Simulation summary

We ran HISS on Pb4SSe2Te (space group Cmmm) and found that its theoretical smallest direct gap is 0.808 eV.